Computed values

monoclinic LaO$_{8}$Ta$_{2}$Y (space group P2), neutral yttrium on the tantalum site (site 2 of 2), 24 atoms/cell
functional: vdW-DF-cx
total magnetization of the cell: 0.002 μB
maximum local spin moment: 0.000 μB

rhombohedral AlInO$_{3}$ (space group R32), lead atom occupying an indium lattice site, substitution level 1/8
functional: DFT-PBE
total magnetization of the cell: 0.924 μB
maximum local spin moment: 0.214 μB

YGaO3 (space group R32), neutral Ga vacancy, 40-atom cell
functional: DFT (r2SCAN)
total magnetization of the cell: 3 μB
maximum local spin moment: 0.474 μB

β-Ga$_{2}$O$_{3}$, neutral gallium vacancy (4-fold site), 30 atoms/cell
functional: DFT-PBEsol
total magnetization of the cell: 3 μB
maximum local spin moment: 0.586 μB

zinc-blende SiGe (space group F-43m), Mn substituting for Si, 1 in 27
functional: DFT (LDA)
remark: doubtful: the moment doesn't fit the electron count, so bands are partly filled on this k-mesh
total magnetization of the cell: 2.753 μB
maximum local spin moment: 2.991 μB

zircon-type HfO$_{4}$Si, niobium atom occupying a hafnium lattice site, substitution level 1/6
functional: revTPSS
total magnetization of the cell: 1 μB
maximum local spin moment: 0.878 μB

Ga5AlN6 (space group P3m1), Si substituting for Ga (site 2 of 5), 20% Si
functional: PBEsol+D3
remark: doubtful
total magnetization of the cell: 0.316 μB
maximum local spin moment: 0.076 μB

rhombohedral CrFeO$_{3}$ (space group R-3), neutral chromium self-interstitial, 40 atoms/cell
functional: PW91
total magnetization of the cell: 10 μB
maximum local spin moment: 3.761 μB